DFT-r2SCAN predicts that tetragonal Sc2IrH2 (I4/mmm) has an electrical resistivity due to phonon scattering at 300 K in the direction of highest conductivity, calculated with r²SCAN of 9.88 μΩ cm.